{"compound": "cubic NbCo2Cu", "space_group": "Fm-3m", "system": "ε_biax = +0.75% in the (001) plane", "method": "SCAN", "density of states N(E) averaged over approximately E_F ± 0.2 eV [states/eV per atom]": 0.324, "mean magnitude of the group velocity on the Fermi surface [10⁵ m/s]": 3.282, "total energy per atom referenced to zero strain [meV per atom]": 0.631, "⟨σ_∥⟩ (tension positive) [GPa]": 1.279}
{"compound": "In2GaAlAs4", "space_group": "I-4", "method": "PET-MAD-S 1.6 (machine-learned potential)", "atomic volume [Å3/atom]": 25.5}
{"compound": "ZrW2B2", "space_group": "I4/mmm", "method": "PBEsol", "remark": "doubtful: the cell is unstable against strain in DFT", "elastic stiffness coefficient c11 [GPa]": 284.6, "elastic stiffness coefficient c12 [GPa]": 375.1, "elastic stiffness coefficient c13 [GPa]": 133.5, "elastic stiffness coefficient c33 [GPa]": 500.0, "elastic stiffness coefficient c44 [GPa]": 155.9}
{"compound": "cubic W3Ti", "space_group": "Fm-3m", "method": "PBEsol", "remark": "doubtful", "density of states N(E) averaged over approximately E_F ± 0.2 eV [states/eV per atom]": 0.773}
{"compound": "orthorhombic NbV2Mn3Al6", "space_group": "Imm2", "method": "PBEsol", "G_VRH [GPa]": 61.71, "isotropic Young's modulus in the Voigt–Reuss–Hill (VRH) scheme [GPa]": 165.8, "max. Γ phonon freq. (computed cell) [1/cm]": 444.4, "enthalpy of mixing ΔH_mix from the F-43m end members VMnAl2 and NbMnAl2 [meV per atom]": 4.446, "Hill-averaged Poisson ratio": 0.343, "longitudinal wave velocity of the polycrystalline aggregate [km s⁻¹]": 6.841}
{"compound": "wurtzite CdS", "method": "PBEsol", "κ_l,avg (300 K) [W/m·K]": 13.93, "lattice thermal conductivity perpendicular to the c axis at 300 K [W/m·K]": 13.50, "c-axis component of the lattice thermal conductivity tensor at 300 K [W/m·K]": 14.79, "average lattice thermal conductivity of the isotopically pure crystal at 300 K [W/m·K]": 14.64, "measured": "thermal conductivity = 15.9 W/(m K) (287 K), thermal conductivity = 14 W/(m K) (greenockite, in the basal plane), thermal conductivity = 16 W/(m K) (greenockite, along c)"}
{"compound": "NbVAu2", "space_group": "P4/mmm", "system": "-0.75% biaxial strain in the (110) plane", "method": "r2SCAN", "lattice strain perpendicular to the (110) planes [%]": 1.104}
{"compound": "CsRb2Ir3O6", "space_group": "Cm", "method": "HSE06", "calculated bandgap energy [eV]": 3.28}